Calculated properties

DFT (PBEsol) run on SnSiO4 (P2), -1.5% uniaxial strain along [010] finished: volume = 14 A^3/atom
DFT (PBE) run on TiSiO4 (F-43m), at 6 GPa finished: average electronic part of the relative permittivity = 2.554, n∞ (orientational average) = 1.598, linear birefringence (e-ray index minus o-ray index) = 0.000
DFT (PBEsol) run on PbZn3Se2Te2 (Cm), -1.2% biaxial strain in the (010) plane finished: distance from selenium to the furthest atom in its first coordination sphere = 2.458 angstrom, strain perpendicular to the (010) plane = 1.046 %
DFT (LDA) run on P, sheet finished: valence band maximum below the vacuum level = 5.2 eV